formula; space group; case; functional; remark; result
monoclinic P21/c HfO2 co-doped with Al (9.38%) and V (9.38%) on the cation sublattice; -; stress-free, Hf26Al3V3O64 SQS supercell, one configuration; PBEsol; not checked against measurements; mean optical permittivity 5.21
aqueous Si-N scission of Si(OH)F2-NHSiH3 (SiN cluster model) by 2 HF; -; 3 additional explicit water molecules, 1 M preassociated etchant, associative pathway; r²SCAN-D4/SMD//B3LYP-D4; "this method missed its lab check; no saddle was found, so a constrained structure stands in for it"; Gibbs energy of the third transition state relative to the separated reactants (Si-N breaks, 25 °C) -9.1 kJ/mol
amorphous In-Ga-Zn oxide (In:Ga:Zn = 1:3:2); -; "Zn atom (with a share of the trapped electrons; neighbours O at 1.94 and 1.98 Å; nearest metal Ga at 2.43 Å; 1.22 Å from the defect) at an O vacancy with one H 3.9 Å away (charge -1; as H on metal; the missing O was bonded to 2 Ga and 1 Zn; the metals nearest to the vacant site are Zn at 1.2 Å, Ga at 1.8 Å, Ga at 2.2 Å, Zn at 3.1 Å and Zn at 3.6 Å)"; r2SCAN; "not checked against measurements; a learned potential made the glass; metals trap two of the electrons, and in HSE06 such forms are almost never as stable as charge +1; includes a lasting rearrangement of the glass; without the cell's charged background, about 0.2 eV higher per unit of positive charge; with the core hole its sign may differ"; "initial-state Zn 1s binding-energy shift (relative to its element's mean in the defect-free film) 0.94 eV; initial-state Zn 1s binding-energy shift (relative to the same atom without the defect) 1.02 eV"
gas-phase oxidative addition of CH3CH2I to the acetylacetonate complex Ir(C2H4)(acac), yielding the iodine-bearing product Ir(C2H4)(C2H5)(acac)I; -; acac: acetylacetonate; ωB97X-D3(BJ); -; "activation entropy at 298 K and 1 bar (from separated reactants, singlet path) -189.5 J/(mol K); zero-point contribution to the activation enthalpy (from separated reactants, singlet path) 0.8 kJ/mol"
HfN; Fm-3m; Cd on Hf's site; r2SCAN; not checked against measurements; solution energy (against bulk Cd and bulk Hf) 4.30 eV
sapphire (Al2O3); -; Mo on the Al site (Mo_Al), charge +2, spin 1/2, about C1 symmetry, nucleus: Al with 6 O at 1.84 to 1.96 Å, 3.32 Å from the atom with the most spin; PBEsol on HSE06 geometries; the isotropic part lacks core polarization; "isotropic ²⁷Al hyperfine coupling a 20.1 MHz; axial ²⁷Al hyperfine coupling b (A∥ = a + 2b) 1.71 MHz"
rutile GeO2; P42/mnm; vanadium on the Ge site, charge -1, spin 1, about D2h symmetry, nucleus: Ge with 6 O at 1.85 to 1.93 Å, 3.42 Å from the atom with the most spin, mean of 4 alike; HSE06; -; "quadrupole coupling eQVzz/h of ⁷³Ge 11.2 MHz; field-gradient asymmetry η 0.56; net spin on the atom (in its Voronoi cell) 0.002 electrons; net s spin on the atom (in its PAW sphere) 0.002 electrons; net p spin on the atom (in its PAW sphere) 0.001 electrons"
fluorinated (-111) surface of monoclinic HfO2 with 18.3 fluorine atoms per square nanometer; -; one impact of a neutral 25 eV Ar atom, incident at 30° from the normal, on a line that passes 1.72 Å from F 1.0 Å above the top and 1.09 Å from Hf 0.5 Å below the top, slab at 0 K, at the moment of the greatest force on the projectile; r2SCAN; "not checked against measurements; one trajectory, not a mean"; potential energy (relative to the slab at rest and the projectile far away) 9.79 eV
amorphous Ga-Zn mixed oxide with a molar Ga-to-Zn ratio of 1:2; -; "O atom (neighbours Ga at 1.87 Å (which has 4 O), Ga at 1.91 Å (4 O), Ga at 2.01 Å (5 O), Zn at 2.37 Å (4 O); 2.94 Å from the defect) at an O vacancy (charge 0; the missing O was bonded to 1 Ga and 2 Zn; nearest metals Ga at 1.5 Å, Zn at 1.5 Å, Zn at 1.9 Å, Ga at 3.0 Å and Zn at 3.3 Å)"; r²SCAN ΔSCF; "not checked against measurements; a learned potential made the glass"; core-level O 1s binding-energy shift (relative to its element's mean in the defect-free film) 0.64 eV
uncovered (0001) face of ruthenium; -; band of the C-O stretch of O bonded to C and Ru (2 modes per cell) at the reacting site after the step W(CO)5* → W(CO)4* + CO* (earlier: W(CO)6 dissociates at its bond to CO), lateral cell size 1.0 nm²; rev-vdW-DF2; "not checked against measurements; the product may have lower forms"; infrared intensity (per cell, field normal to the surface) 5.5 km/mol
amorphous In-Ga-Zn-O (In:Ga:Zn = 2:1:2); -; "O atom (bonded to 1 In and 2 Ga; 3.09 Å from the defect) at an O vacancy (charge +2; the missing O was bonded to 2 In, 1 Ga and 1 Zn; nearest metals Zn at 2.0 Å, Ga at 2.5 Å, In at 2.6 Å, In at 2.7 Å and Ga at 2.8 Å)"; r2SCAN; "not checked against measurements; a learned potential made the glass; without the cell's charged background, about 0.2 eV higher per unit of positive charge; with the core hole its sign may differ"; "initial-state O 1s binding-energy shift (relative to its element's mean in the defect-free film) 0.80 eV; initial-state O 1s binding-energy shift (relative to the same atom without the defect) 0.26 eV"
wurtzite AlN; P63mc; Fe on Al's site, charge -1, spin 2, about Cs symmetry, nucleus: Al with 4 N at 1.84 to 1.91 Å, 3.09 Å from the atom with the most spin; HSE06; -; "quadrupole coupling eQVzz/h of ²⁷Al -4.44 MHz; field-gradient asymmetry η 0.59; net spin on the atom (in its Voronoi cell) 0.005 electrons; net s spin on the atom (in its PAW sphere) 0.001 electrons; net p spin on the atom (in its PAW sphere) 0.002 electrons; net d spin on the atom (in its PAW sphere) 0.001 electrons"
TiAl; P4/mmm; L1_0 phase strained along the normal of (100) with the in-plane dimensions held fixed; r2SCAN; run without spin, though a magnetic state lies lower at the highest stress; "stiffness of the softest long-wavelength acoustic wave (at 12% tensile strain) 14.4 GPa; stiffness of the softest long-wavelength acoustic wave (at 18% tensile strain) 7.5 GPa"
reaction Al(Cp)* → Al* + (Cp)* on Al-terminated D023-ZrAl3(110); -; -; harmonic transition-state theory on r²SCAN+rVV10//rev-vdW-DF2; the same calculation in rev-vdW-DF2 missed its lab check on barriers; "log10 of the forward rate constant in s⁻¹ (200 °C) 5.1; log10 of the forward rate constant in s⁻¹ (300 °C) 6.4; log10 of the forward rate constant in s⁻¹ (400 °C) 7.3; log10 of the backward rate constant in s⁻¹ (300 °C, per site at unit coverages) 6.4; log10 of the reaction probability per collision from the gas (300 °C) 0.0"
HF + AlCl2(NH2)(H2O) reaction yielding NH3 + AlFCl2(H2O) in water; -; undissociated solutes at 1 mol L⁻¹ in pure water, no explicit solvent molecules; ωB97M-V/SMD//B3LYP-D4; "checked against only a few measurements; the continuum hydrates HF too weakly"; "Gibbs energy of reaction at 25 °C -18.2 kJ/mol; electronic energy of reaction -12.4 kJ/mol"
zinc blende Si0.5Ge0.5; -; B–vacancy complex (B_Si–V_Si), an ordered alloy, charge 0, Cs symmetry, local vibrational mode: the 2nd highest of 3; r2SCAN; "the cell may be too small; may depend on the cell's size and k-points"; isotope shift of the harmonic wavenumber (¹⁰B in place of ¹¹B at the defect's B) 25.0 cm-1